Computed values

r2SCAN+rVV10 predicts that a (100)-oriented surface of GeH₃Cl (#36) has a γ_surf of 0.1 J/m2.
r2SCAN+U gives a (010)-oriented surface of double perovskite Sr₂FeSbO₆ (#14) (remark: perhaps lowered by a distortion) a γ_surf of 1.4 J/m2.